CdBa$_{2}$TeO$_{6}$ (R$\bar{3}$, rhombohedral)
functional: r²SCAN
mean electron mass: 0.28 m_e

Pd$_{3}$YAs$_{2}$ (P$\bar{3}$m1, trigonal)
functional: r²SCAN
states at the Fermi level: 0.49 per eV per atom

NpLi$_{7}$Se$_{6}$ (R3, rhombohedral)
functional: r²SCAN
volume: 21.4 Å³/atom

ordered K$_{0.5}$Na$_{0.5}$O$_{3}$ (P$\bar{1}$, triclinic)
functional: r²SCAN
elastic constant (C11): 30.8 GPa
elastic constant (C12): 27.0 GPa
elastic constant (C13): 12.6 GPa
elastic constant (C22): 36.2 GPa
elastic constant (C23): 13.4 GPa
elastic constant (C33): 57.2 GPa